First-principles data

rev-vdW-DF2//r2SCAN+rVV10 gives bis(cyclopentadienyl)cobalt adsorbed on a full inhibitor layer of bis(dimethylamino)dimethylsilane (bound by SiMe2(NMe2)2 → SiC6H17N2* + ½ H2; 1.9 per nm²), less one molecule per cell, on clean Ru(0001) (A = 1.57 nm² per cell) (remark: not checked against measurements) a non-dissociative adsorption energy (negative if bound) of -1.10 eV. r2SCAN+rVV10 gives MoCl5 adsorbed on a full inhibitor layer of benzoic acid (bound by PhCOOH + OH* → C7H5O2* + H2O; 4.5 per nm²) on amorphous Al$_2$O$_3$ with 7.2×10¹⁴ OH/cm² (A = 1.11 nm² per cell) (remark: not checked against measurements; one patch of a glass that a learned potential made; the slab has a lower form) a non-dissociative adsorption energy (negative if bound) of -0.54 eV. ωB97M-V//r2SCAN+rVV10 predicts that tricarbonyl(trimethylenemethane)ruthenium adsorbed on a full inhibitor layer of butanethiol (bound by BuSH + F* → C4H9S* + HF; 4.2 per nm²) on a-HfO$_2$ with 6.7 F/nm² (A = 1.19 nm² per cell) (remark: not checked against measurements; one patch of a glass that a learned potential made; the slab has a lower form) has a non-dissociative adsorption energy (negative if bound) of -0.76 eV. rev-vdW-DF2//r2SCAN+rVV10 predicts that Mo(CO)6 adsorbed on a full inhibitor layer of hexafluoroacetylacetone (enol) (bound by Hhfac → C5HO2F6* + ½ H2; 2.8 per nm²) on clean TiN(100) surface (A = 1.78 nm² per cell) (remark: not checked against measurements; its electronic state is in doubt) has a non-dissociative adsorption energy (negative if bound) of -0.33 eV. optB88-vdW//r2SCAN+rVV10 gives tricarbonyl(trimethylenemethane)ruthenium adsorbed on a full inhibitor layer of aniline (bound by aniline → C6H6N* + ½ H2; 3.9 per nm²) on Mo(110) surface covered by half a monolayer of oxygen on triply coordinated sites in a (2×1) pattern (A = 1.82 nm² per cell) (remark: not checked against measurements) a non-dissociative adsorption energy (negative if bound) of -0.58 eV. r2SCAN+rVV10 gives HfCl4 adsorbed on a full inhibitor layer of (dimethylamino)trimethylsilane (bound by SiMe3(NMe2) + H* → SiC3H9* + C2H7N; 3.3 per nm²) on Si0.5Ge0.5(100), with OH on each dimer's Si and H on its Ge, on alternate sides of the row (1.22 nm² cell) (remark: not checked against measurements; one random arrangement of the alloy) a non-dissociative adsorption energy (negative if bound) of -0.36 eV. rev-vdW-DF2//r2SCAN+rVV10 gives tricarbonyl(trimethylenemethane)ruthenium adsorbed on a full inhibitor layer of phenylphosphonic acid (bound by PhPO3H2 + OH* → PC6H6O3* + H2O; 3.4 per nm²) on amorphous SiO$_2$ with 4.1×10¹⁴ OH/cm² (A = 1.45 nm² per cell) (remark: not checked against measurements; one patch of a glass that a learned potential made; the slab has a lower form) a non-dissociative adsorption energy (negative if bound) of -0.50 eV. optB88-vdW//r2SCAN+rVV10 predicts that tricarbonyl(trimethylenemethane)ruthenium adsorbed on a full inhibitor layer of 1,3-diisopropylimidazol-2-ylidene (bound by IiPr → IiPr*; 1.3 per nm²) on bare Cu(111) (1.48 nm² cell) (remark: not checked against measurements) has a non-dissociative adsorption energy (negative if bound) of -0.64 eV.